Computed values

Compound, Case, Theory, Remark, Result
"the aqueous conversion of [ZnCl(OH)(H2O)2] (tetrahedral, singlet) to [ZnCl(OH)(H2O)4] (octahedral, singlet)", balanced by liquid water, ωB97M-V/SMD//B3LYP-D4 with 12 explicit outer waters and a learned potential's vibrations, not checked against measurements; unsure by about 10 kJ/mol, standard Gibbs free energy change at 25 °C 6.0 kJ/mol
elementary step SiH₂F* + * → SiHF* + H* on W(110), -, rev-vdW-DF2, this method missed its lab check, activation barrier relative to the adsorbed reactant 0.04 eV
aqueous half-reaction [MoOF3(H2O)2] + H⁺ + e⁻ ⇌ [MoF3(OH)(H2O)2], -, r2SCAN-D4/SMD//B3LYP-D4 with no outer waters, the same calculation in ωB97M-V/SMD missed its lab check; the method's mean absolute error on like measurements is 0.26 V, standard electrode potential vs SHE -0.51 V
amorphous ternary oxide containing gallium and zinc in a mole ratio of 1 to 5, "Zn atom (bonded to 4 O; 3.47 Å from the defect) at an O vacancy (charge 0; the missing O was bonded to 4 Zn; nearest metals Zn at 1.4 Å, Zn at 1.9 Å, Zn at 1.9 Å, Ga at 3.3 Å and Zn at 3.5 Å)", r²SCAN, not checked against measurements; a learned potential made the glass; with the core hole its sign may differ, initial-state Zn 1s core-level binding energy shift relative to the Zn average in the defect-free film -0.14 eV; initial-state zinc 1s core-electron binding energy minus that of the same atom without the defect -0.32 eV
a-Al₂O₃ with a surface OH coverage of 7.2 per nm², "reaction [C4H9O3P]H* + MoCl5 → [C4H9O3P]MoCl4* + HCl at a full inhibitor layer of butylphosphonic acid (bound by BuPO3H2 + OH* → PC4H10O3* + H2O; 5.4 per nm²), less one molecule per cell,, 1.11 nm² supercell, gas pressure 10 Pa", transition-state theory on rev-vdW-DF2//r2SCAN+rVV10, "not checked against measurements; a chelated product may be lower; from a constrained structure, not a true saddle; one patch of a glass that a learned potential made; the reference layer relaxed to a lower form; the slab has a lower form; the true top may be higher; with estimated vibrations", "log10 of the net rate per site in s⁻¹ at 250 °C, ignoring competing reactions 2.7; log10 of the net rate per site in s⁻¹ at 400 °C, ignoring competing reactions 1.5; log10 of the net rate per site in s⁻¹ at 550 °C, ignoring competing reactions 0.8"
amorphous ternary oxide containing indium and gallium in a mole ratio of 1 to 2, "Ga atom (bonded to 5 O at 1.85 to 2.00 Å), quenched structure 1, no defects", r2SCAN with semicore states, such values missed their lab check; a learned potential made the glass, C_Q(⁷¹Ga) -18.6 MHz
O3 adsorbed on bare rutile TiO2(110), "coverage 0.87 per nm², intact", r2SCAN+rVV10, "the gap nearly closes, so it's sensitive to the cell and method; depends on the slab's thickness", adsorption energy E_ads (negative = exothermic) -0.90 eV
amorphous HfO₂ surface at a coverage of 6.7 OH per nm², "Hf atom (in Cl3Hf; bonded to 3 Cl, and to 2 O of the surface) of the adsorbed product of the step O-H* + HfCl4 → O-HfCl3* + HCl, at a coverage of 0.84/nm²", r2SCAN ΔSCF on r2SCAN+rVV10 geometries, "its lab check passed, but had no case like this; one small patch, and a learned potential made the glass; the product may have lower forms; less sure for a transition metal in a compound", ΔBE(Hf 4f7/2) vs. the substrate peak 0.69 eV; initial-state component of the Hf 4f7/2 binding energy shift with respect to the substrate line 0.37 eV; final-state (screening) contribution to the Hf 4f7/2 binding energy shift from the substrate line 0.32 eV
bare β-Ga2O3(010), "reaction Ga* + NbCl5(g) → [1 Nb in Ga's place, with 2 Cl adsorbed]* + GaCl3(g) at a top Ga atom (originally bonded to 3 O), 1.37 nm² cell", rev-vdW-DF2//r2SCAN+rVV10, "not checked against measurements; the surface is metastable, as it has a lower form", energy change of the conversion reaction -4.09 eV
α-cristobalite SiO2(101) with 4.9 single silanols per nm², "O atom (in C2H6InO3; bonded to C, O and In) of the adsorbed product of the step O-InMe2* + O3 → O-InMe(OOOMe)* (earlier: InMe3 binds at O-H and loses Me as CH4), coverage 0.61 per nm²", PBEsol ΔSCF on r2SCAN+rVV10 geometries, not checked against measurements; the product may have lower forms, "BE(O 1s) − BE(O 1s, O bonded to O in O₃ gas) -2.23 eV"
gas-phase reaction Ti(NMe2)3(OSiH3) → Ti(NMe2)2(OSiH3) + NMe2, -, PBE0-D3(BJ), -, reactant Ti-N distance to the leaving group 1.884 angstrom; total WMBO to the leaving ligand 1.01; relaxed force constant of the breaking bond 323 N/m; atoms-in-molecules (AIM) charge on the leaving ligand in the reactant -0.49 e; vertical electronic dissociation energy (unrelaxed fragments) 355 kJ/mol
gaseous GeMe2Br2, name: dibromodimethylgermane, ωB97X-D3(BJ), -, zero point energy (ZPE) 2.073 eV
yttrium- and cerium-doped Pca2_1 HfO₂ with the two dopants on 12.5% and 6.25% of the cation sites respectively and 3.12% of the O sites vacant for charge compensation, "σ = 0, single SQS configuration, Hf₂₆Y₄Ce₂O₆₂", r2SCAN+rVV10, the polar phase is strongly distorted, a-axis length 5.226 angstrom; b-axis lattice parameter 5.109 angstrom; unit-cell edge c 5.120 angstrom
Si₅₂N₅₆H₁₆ model of Si-rich a-SiN:H with 13% hydrogen content, "reaction Si-N + HF → Si-F + H-N of one molecule with one Si-N bond, one bond selected for low ETS, r = 1.85 Å, CN(attacked Si) = 4 N, CN(leaving N) = 3 Si, θ(Si–N–Si) = 110° and 131° relative to the bond", rev-vdW-DF2 on r2SCAN+rVV10 geometries, the same calculation in r2SCAN+rVV10 missed its lab check on reaction energies; the glass is a bond-switching model; the molecule splits at another bond first, "ΔE_rxn (vs. free molecule + empty glass, negative = favourable) -1.29 eV"
"ruthenium thermal ALD on Ru(0001), metal precursor Ru(C5H5)2, co-reactant O₂", "doses: 10 Pa for 2 s then 100 Pa for 10 s, with 5 s purges", a mean-field microkinetic model on RPBE//rev-vdW-DF2 (worse than guessing on published processes), "this model missed its lab check; the model has no sink for the precursor's carbon, so any that stays limits growth; etching; that may be false, as this functional puts deposition too far uphill; etching may be this functional's error", net Ru growth per cycle at 400 °C -1.1 atoms/nm²
Si-terminated fluorite NiSi2(111) under a thin melt-quenched Ru layer, "30 at./nm² overlayer, 2-sample average, terminating plane 0.78 Å above the next (Ni) plane as cut, in-plane cell area 151 Å²", r²SCAN, a learned potential made the layer, "d_Ni-Ru (mean, added atom–substrate bonds) 2.77 angstrom; d_Si-Ru (mean, added atom–substrate bonds) 2.49 angstrom"